Compound	Space group	Method	Result
HfZr<sub>2</sub>Pd<sub>4</sub>Sb<sub>4</sub>	#121	DFT-r2SCAN	m* of holes parallel to the (001) plane 0.54 m₀; c-axis hole mass m<sub>h</sub>,c 0.78 m₀
NaP₂S₆Y	P1̄, triclinic	DFT-r2SCAN	average electron effective mass 1.20 m₀